r2SCAN+rVV10 gives bilayer GaGeS a normal stiffness of 45.2 GPa/nm, a shear stiffness of 14.5 GPa/nm and a gap between the layers' outermost nuclei of 3.13 Å.

r2SCAN+rVV10 gives bilayer Na2MgS2O6(H2O)2 (remark: this method failed a lab check: normal stiffness) a normal stiffness of 111 GPa/nm.

r2SCAN+rVV10 gives bilayer AlTe a normal stiffness of 34.5 GPa/nm, a shear stiffness of 9.44 GPa/nm and a gap between the layers' outermost nuclei of 3.62 Å.

r2SCAN+rVV10 gives bilayer CsHg5Cl11 (remark: this method failed a lab check: normal stiffness) a normal stiffness of 43.7 GPa/nm.

r2SCAN+rVV10 gives bilayer CaI2 (remark: this method failed a lab check: normal stiffness) a normal stiffness of 27.9 GPa/nm.

r2SCAN+rVV10 gives bilayer HfGeTe a normal stiffness of 35.7 GPa/nm, a shear stiffness of 35.2 GPa/nm and a gap between the layers' outermost nuclei of 3.03 Å.

r2SCAN+rVV10 predicts that bilayer Sn2Bi2Se5 has a normal stiffness of 32.7 GPa/nm, a shear stiffness of 16.5 GPa/nm and a gap between the layers' outermost nuclei of 2.76 Å.

r2SCAN+rVV10 gives bilayer HfTeSe a normal stiffness of 53.6 GPa/nm, a shear stiffness of 17.0 GPa/nm and a gap between the layers' outermost nuclei of 3.24 Å.